crystal	case	functional	remark	result
(101)-oriented α-cristobalite SiO2 with a single-silanol surface concentration of 4.9 × 10¹⁴ cm⁻²	C atom (in a molecule with no bond to the surface; bonded to H and 2 C; one of 5 alike) of intact adsorbed benzaldehyde, coverage 0.61 per nm²	HSE06 ΔSCF on r2SCAN+rVV10 geometries	its lab check passed, but had no case like this	C 1s core-electron binding energy (CEBE) from the adsorbate-free substrate's vacuum level on a scale anchored to one measured line 290.61 eV
Ru(0001), with a quarter layer of O in hcp hollows (2×2)	C atom (bonded to 3 H and N; 1.9 Å above the adsorbate-free surface's top heavy atom; one of 7 alike) of intact adsorbed Sn(NMe2)4, coverage 0.99 per nm²	PBEsol ΔSCF on r2SCAN+rVV10 geometries	its lab check passed, but had no case like this; at best metastable, as a reacted form is lower; a bond of the surface opens	Fermi-referenced C 1s XPS binding energy calibrated to a single measured peak 284.42 eV
bare Mo(110) surface	C atom (in CH3; bonded to 3 H, and to 3 Mo of the surface) of the adsorbed product of the step GaMe3 → GaMe2* + Me*, coverage 0.89 per nm²	PBEsol ΔSCF on r2SCAN+rVV10 geometries	its lab check passed, but had no case like this; the product may have lower forms	Fermi-referenced C 1s XPS binding energy calibrated to a single measured peak 284.31 eV
H-covered Si(100)-p(2×1) with all dimers doubly occupied (one H per dimer Si)	C atom (in CH3; bonded to 3 H, and to Si of the surface; one of 2 alike) of reacted InMe3 (split into CH3In (on Si) and 2 × CH3 (on Si)), coverage 0.85 per nm²	HSE06 ΔSCF on r2SCAN+rVV10 geometries	its lab check passed, but had no case like this; other products may be lower	C 1s core-electron binding energy (CEBE) from the adsorbate-free substrate's vacuum level on a scale anchored to one measured line 288.94 eV
a-Al2O3 (7.2 F/nm²)	C atom (in CH3; bonded to 3 H, and to Al of the surface) of reacted GaMe3 (split into C2H6Ga (on F) and CH3 (on Al)), coverage 0.90 per nm²	PBEsol ΔSCF on r2SCAN+rVV10 geometries	its lab check passed, but had no case like this; one small patch, and a learned potential made the glass; the surface is metastable, as it has a lower form; other products may be lower	C 1s core-electron binding energy (CEBE) from the adsorbate-free substrate's vacuum level on a scale anchored to one measured line 289.87 eV
hydroxyl-covered monoclinic HfO2(-111) with OH densities of 2.3 nm⁻² (terminal) and 2.3 nm⁻² (bridging)	C atom (in C13H17Hf; bonded to H, 2 C and Hf; one of 8 alike) of the adsorbed product of the step O-H* + Hf(MeCp)2Me(OMe) → O-Hf(MeCp)2Me* + MeOH, coverage 0.76 per nm²	r2SCAN ΔSCF on r2SCAN+rVV10 geometries	its lab check passed, but had no case like this; the product may have lower forms	C 1s core-electron binding energy (CEBE) from the adsorbate-free substrate's vacuum level on a scale anchored to one measured line 289.50 eV